First-principles data

1. Cu2ZnSiTeS3 (P1): r2SCAN theoretical density 4.65 g/cm3, ΔE vs. competing phases 48 meV per atom, crystal binding energy relative to isolated atoms 3.65 eV atom⁻¹
2. Bi2ZnTi4 (I4/mcm): PBEsol theoretical density 8.38 g/cm3, ΔE vs. competing phases 44 meV per atom, DOS(EF) 1.35 per eV per atom
3. ordered ZnTe0.5Se0.5 (R3m): r2SCAN theoretical density 5.46 g/cm3, ΔE vs. competing phases 31 meV per atom, crystal binding energy relative to isolated atoms 2.61 eV atom⁻¹
4. ordered ZnTe0.5S0.5 (I-42d): r2SCAN+rVV10 theoretical density 5.16 g/cm3, ΔE vs. competing phases 37 meV per atom, crystal binding energy relative to isolated atoms 2.95 eV atom⁻¹
5. orthorhombic InS: vdW-DF-cx theoretical density 5.33 g/cm3, ΔE vs. competing phases -21 meV per atom [measured: density = 5.18 g/cm³]
6. In3Ir2Ti3 (P-62m): r2SCAN theoretical density 10.25 g/cm3, ΔE vs. competing phases -27 meV per atom, crystal binding energy relative to isolated atoms 5.05 eV atom⁻¹, DOS(EF) 0.28 per eV per atom
7. Nb2Mg3O8 (C2/m): r2SCAN+rVV10 theoretical density 4.04 g/cm3, ΔE vs. competing phases 204 meV per atom, crystal binding energy relative to isolated atoms 6.06 eV atom⁻¹
8. Ni3MgSi2 (Imma): r2SCAN theoretical density 5.52 g/cm3, ΔE vs. competing phases 19 meV per atom, crystal binding energy relative to isolated atoms 4.65 eV atom⁻¹, DOS(EF) 0.24 per eV per atom